Calculated properties

Within SevenNet-l3i5 (machine-learned potential), LuInGa$_2$O$_6$ in Cm is found to have a K$_0$ of 115 GPa.